DFT results

At the HSE06+rVV10 on r²SCAN+rVV10 geometries level, one Ca atom on free-standing monolayer 1T-HfS2 with one S vacancy in the upper face (where it lands from above, in a periodic sheet of 47 atoms) (remark: the spin state depends on the k-mesh) shows a highest occupied molecular orbital (HOMO) energy with respect to the vacuum on the atom's side of the sheet of -4.24 eV and an E_LUMO − E_vac (atom side) of -3.96 eV.
According to HSE06+rVV10 on r²SCAN+rVV10 geometries, single potassium atom on free-standing monolayer 1H-MoS2 with O in place of both S atoms of one column (where it lands, in a periodic sheet of 81 atoms) (remark: the spin state depends on the k-mesh) has a highest occupied molecular orbital (HOMO) energy with respect to the vacuum on the atom's side of the sheet of -3.78 eV and an E_LUMO − E_vac (atom side) of -3.48 eV.
At the HSE06+rVV10 on r²SCAN+rVV10 geometries level, isolated V atom on free-standing monolayer 1H-MoS2 with one Re-for-Mo substitution (where it lands, in a periodic sheet of 81 atoms) shows a highest occupied molecular orbital (HOMO) energy with respect to the vacuum on the atom's side of the sheet of -4.62 eV and an E_LUMO − E_vac (atom side) of -3.88 eV.
At the r²SCAN+rVV10 level, single V atom on unsupported 1H-phase WSe2 monolayer with a pore left by removing one W and its full shell of six Se (where it lands, in a periodic sheet of 74 atoms) shows a highest occupied molecular orbital (HOMO) energy with respect to the vacuum on the atom's side of the sheet of -5.24 eV and an E_LUMO − E_vac (atom side) of -4.59 eV.
According to r²SCAN+rVV10, one Ca atom on free-standing pristine monolayer 1T-ZrS2 (where it lands, in a periodic sheet of 48 atoms) (remark: the spin state depends on the k-mesh) has a highest occupied molecular orbital (HOMO) energy with respect to the vacuum on the atom's side of the sheet of -4.20 eV and an E_LUMO − E_vac (atom side) of -4.11 eV.
At the HSE06+rVV10 on r²SCAN+rVV10 geometries level, Ta adatom on free-standing single-layer 1H-MoS2 under 2% biaxial tensile strain, with one S vacancy in the top face and one in the bottom face as close as possible (where it lands, in a periodic sheet of 79 atoms) shows a highest occupied molecular orbital (HOMO) energy with respect to the vacuum on the atom's side of the sheet of -5.69 eV and an E_LUMO − E_vac (atom side) of -4.46 eV.
According to r²SCAN+rVV10, Ga adatom on a free-standing 1H-WSe2 monolayer with two neighbouring V_Se2 column vacancies, top and bottom Se missing in each (where it lands, in a periodic sheet of 77 atoms) has a highest occupied molecular orbital (HOMO) energy with respect to the vacuum on the atom's side of the sheet of -5.13 eV and an E_LUMO − E_vac (atom side) of -4.63 eV.
According to HSE06+rVV10 on r²SCAN+rVV10 geometries, In adatom on free-standing single-layer 1H-MoS2 under 4% biaxial tensile strain, with one S vacancy in the top face and one in the bottom face as close as possible (where it lands, in a periodic sheet of 79 atoms) has a highest occupied molecular orbital (HOMO) energy with respect to the vacuum on the atom's side of the sheet of -5.95 eV and an E_LUMO − E_vac (atom side) of -4.85 eV.
At the HSE06+rVV10 on r²SCAN+rVV10 geometries level, Cs/1H-MoTe2 free-standing monolayer with one Te2 double vacancy, both Te atoms of a column removed (one Cs atom) (where it lands, in a periodic sheet of 61 atoms) shows a highest occupied molecular orbital (HOMO) energy with respect to the vacuum on the atom's side of the sheet of -4.32 eV and an E_LUMO − E_vac (atom side) of -3.22 eV.